## SrAuCu4 [P-6m2]
r2SCAN results
DOS within ~0.2 eV of E_F: 0.415 states/eV per atom

## trigonal InSbSSe₂ [No. 156]
PBEsol results
calculated band-gap energy: 0.4 eV

## tetragonal Re₂AlGaSi₂ [No. 119]
LAK results
conduction-band effective mass: 0.50 m_e

## rhombohedral Pb₄Sn₃Se₂Te₅ [No. 160], -1.5% biaxial strain in the (0001) plane
r2SCAN results
average volume per atom: 32 Å³/atom

## monoclinic K₂N₂Cl [No. 12], +2.25% uniaxial strain along [100], other dimensions held
v2-sregTM results
DOS within ~0.2 eV of E_F: 0.544 states/eV per atom

## In2Al3As4Bi [I-4m2]
PET-MAD-S 1.6 (machine-learned potential) results
formation energy: -0.4 eV/atom

## tetragonal WCo₄Al₃ [No. 139]
EAM (force field) results
average volume per atom: 14 Å³/atom

## tetragonal TiRhCoTl [No. 119]
PBEsol results
magnetic moment per atom: 0.0 Bohr magnetons per atom

## tetragonal NbRu₃ [No. 139], -3.6% uniaxial strain along [001]
MS1 results
average volume per atom: 14 Å³/atom

## hexagonal TiVInC [No. 186]
r²SCAN+rVV10 results
formation energy: -0.7 eV/atom

## tetragonal carbon diselenide [No. 136]
DD-RSH-CAM results
calculated minimum vertical band gap: 4.234 eV

## rhombohedral GaAl₃P₃Bi [No. 160]
r2SCAN results
conduction-band effective mass: 0.25 m_e